DFT results

crystal, space group, system, functional, remark, result
NbMoS2Se2, No. 6, "point defect v_{S} (q = 0) (site 3 of 4), supercell size: 24 atoms, reference: pure elements", HSE06, doubtful: it includes the strain energy of another functional's geometry, E_form 3.6 eV
Zn4Te3Se, No. 166, -, r2SCAN+D3(BJ), -, electron effective mass 0.20 m_0
TaNb5Co4Cu2, I4/mmm, -, HSE12s, -, electronic density of states near the Fermi level (within about 0.4 eV) 0.801 states/eV per atom
Ca4IrO6, R-3c, "Bi substituting for Ir, 1 in 4", optB88-vdW, -, total spin magnetic moment of the cell 2 μB; maximum local spin moment 0.576 μB
Ti4NbGa3, No. 139, -, HSE06, doubtful: it includes the strain energy of another functional's geometry, enthalpy of formation -0.4 eV/atom
Ca2NiCu, R3m, "(11-20) surface, 4.0 Å film", HSE06, -, electronic density of states near the Fermi level (within about 0.2 eV) 0.469 states/eV per atom
Cu2Ti3O8, No. 12, "point defect Nb_{Ti} (site 1 of 2), 1/6 substitution", EV93, not the ground state, total spin magnetic moment of the cell 2.995 μB; maximum local spin moment 0.523 μB
PdGaO2, No. 194, "point defect v_{Pd} (q = 0), supercell size: 32 atoms, reference: pure elements", PET-OMAD-S (machine-learned potential), -, E_form 1.6 eV
MoNi2, No. 191, -, HSE06, -, electronic density of states near the Fermi level (within about 0.2 eV) 0.571 states/eV per atom; mean Fermi speed 6.135 10⁵ m/s
Ag2ZnAlTe4, No. 82, -, r2SCAN, -, unit-cell parameter a 6.316 Å; c-axis length 12.14 Å
Ta4CN, C2/m, "(010) surface, 9.3 Å film", r2SCAN+D3(BJ), -, electronic density of states near the Fermi level (within about 0.2 eV) 0.548 states/eV per atom
PdNi5, No. 187, "(11-20) slab, t_film = 5.1 Å", r2SCAN, -, electron work function 4.3 eV
TlGeI3, Pnma, "(010) surface, 8.6 Å film", HSE06, -, VBM depth below vacuum 6.1 eV
PdAuAg4, C2/m, "(100) surface, 12.8 Å film", HSE06, -, calculated energy gap 0.0 eV
GaAlN2, No. 129, "point defect Al_{Ga} (q = 0), calculated in a cell of 32 atoms", HSE06, -, calculated maximum gap around the Fermi energy 3.506 eV; calculated E_LUMO − E_HOMO 3.506 eV
Hf6CN2, P-31m, "(11-20) surface, 11.1 Å film", rev-vdW-DF2, -, electronic density of states near the Fermi level (within about 0.2 eV) 0.905 states/eV per atom